Computed values

ZnCsAs (P6_3/mmc, #194) (temperature: 300, carriers: electrons, doping: 19) was studied in phonons at Γ and the response to a field (r2SCAN+rVV10), where its ε_static as supplied to AMSET equals 12.5 and its effective phonon energy for polar optical scattering equals 16 meV.